compound & case & functional & remark & result \\
\hline
amorphous In-Zn-O with In:Zn = 5:1 & In atom (bonded to 5 O; 2.82 Å from the defect) at interstitial H (charge +1; as a hydroxyl; nearest metals In at 2.6 Å, In at 2.6 Å, In at 2.6 Å, In at 2.8 Å and In at 3.4 Å) & HSE06 on r2SCAN geometries & such values missed their lab check, which had only other elements; a learned potential made the glass & ¹¹⁵In C_Q 237 MHz \\
In₂O₃ (amorphous) & In atom (with a share of the trapped electrons; neighbours O at 2.15, 2.17 and 2.31 Å; nearest metal In at 2.99 Å; 1.66 Å from the defect) at an O vacancy with one H 2.5 Å away (charge -1; as H on metal; the missing O was bonded to 3 In; the metals nearest to the vacant site are In at 1.7 Å, In at 2.0 Å, In at 2.5 Å, In at 3.3 Å and In at 4.0 Å) & LAK on r2SCAN geometries & such values missed their lab check, which had only other elements; a learned potential made the glass; it may ionize in a larger cell; metals trap two of the electrons, and in HSE06 such forms are almost never as stable as charge +1 & ¹¹⁵In C_Q -306 MHz; asymmetry parameter of the nuclear quadrupole interaction 0.68 \\
amorphous In-Zn-O with In:Zn = 2:1 & In atom (bonded to 4 O; to 5 O without the defect; 2.52 Å from the defect) at an O vacancy (charge +2; the missing O was bonded to 1 In and 3 Zn; nearest metals Zn at 1.9 Å, Zn at 2.3 Å, Zn at 2.4 Å, In at 2.5 Å and In at 3.3 Å) & HSE06 on r2SCAN geometries & such values missed their lab check, which had only other elements; a learned potential made the glass & ¹¹⁵In C_Q 100 MHz \\
amorphous In-Ga-Zn oxide (In:Ga:Zn = 3:2:1) & In atom (bonded to 5 O; to 6 O without the defect; 3.59 Å from the defect) at an O vacancy with one H 3.5 Å away (charge -1; as H on metal; the missing O was bonded to 1 Ga and 3 Zn; the metals nearest to the vacant site are Zn at 1.5 Å, Ga at 1.7 Å, Zn at 2.0 Å, In at 3.3 Å and Ga at 3.5 Å) & LAK on r2SCAN geometries & such values missed their lab check, which had only other elements; a learned potential made the glass; metals trap two of the electrons, and in HSE06 such forms are almost never as stable as charge +1; the sign means little, as η is near 1 & ¹¹⁵In C_Q 351 MHz \\
amorphous In-Zn oxide (In:Zn = 1:2) & In atom (neighbours O at 2.08, 2.14, 2.15 and 2.18 Å; H at 1.87 Å; nearest metal In at 3.10 Å; 1.87 Å from the defect) at an O vacancy holding two H (charge 0; as two H on metals; the missing O was bonded to 2 In and 2 Zn; nearest metals In at 2.1 Å, Zn at 2.2 Å, Zn at 2.4 Å, In at 2.8 Å and Zn at 3.0 Å) & HSE06 on r2SCAN geometries & such values missed their lab check, which had only other elements; a learned potential made the glass; includes a lasting rearrangement of the glass & ¹¹⁵In C_Q 277 MHz; asymmetry parameter of the nuclear quadrupole interaction 0.21 \\
amorphous In-Ga-Zn oxide (In:Ga:Zn = 3:1:1) & In atom (bonded to 6 O; 2.81 Å from the defect) at interstitial H (charge -1; as a hydroxyl; nearest metals In at 2.3 Å, Zn at 2.3 Å, Zn at 2.6 Å, In at 2.7 Å and In at 2.8 Å) & HSE06 on r2SCAN geometries & such values missed their lab check, which had only other elements; a learned potential made the glass; it may ionize in a larger cell; metals trap two of the electrons, and in HSE06 such forms are almost never as stable as charge +1 & ¹¹⁵In C_Q 173 MHz \\
amorphous 10:1:1 indium-gallium-zinc oxide & In atom (bonded to 6 O; 2.63 Å from the defect) at interstitial H (charge -1; as a hydroxyl; nearest metals Zn at 2.5 Å, In at 2.6 Å, In at 2.8 Å, In at 2.9 Å and In at 3.3 Å) & r2SCAN meta-GGA & such values missed their lab check, which had only other elements; a learned potential made the glass; it may ionize in a larger cell; metals trap two of the electrons, and in HSE06 such forms are almost never as stable as charge +1; the sign means little, as η is near 1 & ¹¹⁵In C_Q -325 MHz; asymmetry parameter of the nuclear quadrupole interaction 0.91 \\